1. rock salt silver(I) chloride, Cd-on-Ag substitution, 1/16 substitution: TPSS (remark: doubtful: it includes the strain energy of another functional's geometry) substitution energy -0.14 eV